First-principles data

tetragonal SnInMg2Ba8 (space group I4/mmm) by N12 -> density of states within about 0.4 eV of the Fermi level 1.030 states/eV per atom, energy of mixing from Ba4MgIn and Ba4MgSn in the P4/mmm structure -2.718 meV/atom
Al2NiO4 spinel, As at the Al position, 6.25% As-doped by PBEsol+SOC -> density of states within about 0.4 eV of the Fermi level 0.550 states/eV per atom, net spin moment of the cell 11.91 μB, largest spin moment on one atom 1.533 μB, largest orbital moment on one atom, in size 0.200 μB
monoclinic Au6PdCo2 (space group C2/m) by r2SCAN -> density of states within about 0.4 eV of the Fermi level 0.411 states/eV per atom, spin polarisation near the Fermi level -30.99 %, shear modulus (Hill average) 32.29 GPa, Young's modulus (Hill average) 90.55 GPa, largest spin moment on one atom 2.079 μB, Poisson's ratio (Hill average) 0.402
V4W5 (space group I4/mmm) by HISS -> density of states within about 0.4 eV of the Fermi level 0.673 states/eV per atom
hexagonal BiPdHf (space group P-62m) by r2SCAN -> density of states within about 0.4 eV of the Fermi level 0.607 states/eV per atom
monoclinic Pt3TiS3Te4Se (space group Cm) by EV93 -> density of states within about 0.4 eV of the Fermi level 0.251 states/eV per atom
Fe2Pd8Sb (space group C2/m) by r2SCAN -> density of states within about 0.4 eV of the Fermi level 0.568 states/eV per atom, spin polarisation near the Fermi level -43.41 %, largest spin moment on one atom 3.533 μB
A15 V3Ge (space group Pm-3n), Ca at the vanadium position, site fraction 1/24 by r2SCAN -> density of states within about 0.4 eV of the Fermi level 1.043 states/eV per atom
orthorhombic In8IrLa2 (space group Cmmm) by HSE06 -> density of states within about 0.4 eV of the Fermi level 0.334 states/eV per atom
Co2PtAl3 (space group P2/m) by PBEsol -> density of states within about 0.4 eV of the Fermi level 0.462 states/eV per atom, shear modulus (Hill average) 98.85 GPa, Young's modulus (Hill average) 253.9 GPa, Poisson's ratio (Hill average) 0.284, longitudinal speed of sound in a polycrystal 6.091 km/s, transverse speed of sound in a polycrystal 3.345 km/s
rhombohedral Mo7W (space group R-3m), Nb at the Mo position (site 1 of 3), site fraction 1/28 by HISS -> density of states within about 0.4 eV of the Fermi level 0.378 states/eV per atom
cubic CoMg (space group Fd-3m), Cu at the Co position (site 1 of 2), site fraction 1/12 by r2SCAN -> density of states within about 0.4 eV of the Fermi level 0.624 states/eV per atom, spin polarisation near the Fermi level -43.60 %, net spin moment of the cell 17.66 μB, largest spin moment on one atom 1.948 μB